Calculated properties

| compound | space group | case | functional | remark | result |
|---|---|---|---|---|---|
| amorphous In-Ga-Zn oxide (In:Ga:Zn = 2:1:2) | - | Zn atom (neighbours O at 1.89, 1.92, 2.01 and 2.05 Å; nearest metal In at 2.87 Å), defect-free, quenched sample 6 | r2SCAN ΔSCF | not checked against measurements; a learned potential made the glass | Zn 2p core-level binding energy shift relative to the Zn average in the defect-free film -0.01 eV |
| amorphous Al2O3 with 7.2 OH per nm² | - | band of the bend of OH bonded to three Al (the higher in wavenumber of 2 such; one mode per cell) at the reacting site before the step O-H* + HfCl4 → O-HfCl3* + HCl, 1.1 nm² cell | r2SCAN+rVV10 | not checked against measurements; one small patch, and a learned potential made the glass; other bonds also changed, which the equation doesn't show | surface-normal component of the infrared intensity per cell 0.0 km/mol |
| ordered Mg₀.₂₅Zn₀.₇₅Se | P-43m | Ru atom occupying a Mg lattice site, alloy with an ordered atomic arrangement | HSE06 hybrid DFT | less sure for a partly filled d or f shell; the host's gap may be too narrow | charge-state transition level (+/2+) referenced to the VBM 0.57 eV; charge-state transition level (+/2+) under the CBM 2.07 eV; charge-state transition level (0/+) referenced to the VBM 0.98 eV; charge-state transition level (0/+) under the CBM 1.66 eV; charge-state transition level (-/0) referenced to the VBM 1.98 eV; charge-state transition level (-/0) under the CBM 0.66 eV |
| 2×1-reconstructed silicon (100) surface with each dimer capped by one OH and one H, every OH at the same end along the row | - | reaction O-H* + O-Ti(NMe2)3* → (O)2Ti(NMe2)2* + HNMe2 (later ligand exchange; following O-H* + Ti(NMe2)4 → O-Ti(NMe2)3* + HNMe2; the grafted Ti is bonded to one O of the surface), slab area 1.18 nm² per cell | HSE06-D3(BJ)//r2SCAN+rVV10 | not checked against measurements; may be largely strain | energy of reaction including desorption of the gaseous product 0.00 eV; ΔE_rxn to the adsorbed products, prior to product desorption -0.38 eV; E_des of the gas-phase product 0.38 eV |
| gaseous Co(CO)3(NO) | - | name: tricarbonyl(nitrosyl)cobalt | G0W0@ωB97X-D3(BJ)//ωB97X-D3(BJ) | not checked against measurements; spin-contaminated | vertical ionization energy from occupied level 7 (counted from the HOMO, degenerate levels as one) 15.4 eV; vertical ionization energy from occupied level 8 (counted from the HOMO, degenerate levels as one) 15.4 eV; vertical ionization energy from occupied level 9 (counted from the HOMO, degenerate levels as one) 16.3 eV; vertical ionization energy from occupied level 10 (counted from the HOMO, degenerate levels as one) 16.4 eV; vertical ionization energy from occupied level 11 (counted from the HOMO, degenerate levels as one) 16.7 eV; vertical ionization energy from occupied level 12 (counted from the HOMO, degenerate levels as one) 17.1 eV |
| MgO(100) at zero adsorbate coverage | - | ligand transfer O* + SiF4 → O-SiF3* + F*, which hands F to a top Mg atom (originally bonded to 5 O), 1.41 nm^2 surface supercell | HSE06-D3(BJ)//r2SCAN+rVV10 | not checked against measurements; a halogen has also taken the site of a surface O | minimum ΔE_rxn over the sites sampled (separated reactants → product) -1.55 eV |
| bare W(100) | - | one impact of a neutral 25 eV He atom, incident along the normal, on a line that passes 1.21 Å from W at the top and 1.58 Å from W at the top, slab at 0 K, at the moment of the greatest force on the projectile | r2SCAN+rVV10 on r2SCAN geometries | not checked against measurements; one trajectory, not a mean | potential energy change ΔE_pot from the resting slab and far-off projectile 21.20 eV |
| Cr monomer on Ta(100) | - | - | RPBE | the same calculation in r2SCAN+rVV10 missed its lab check on metal adatoms; functionals disagree on its spin | E_ad, free-atom reference (negative for exothermic adsorption) -2.935 eV |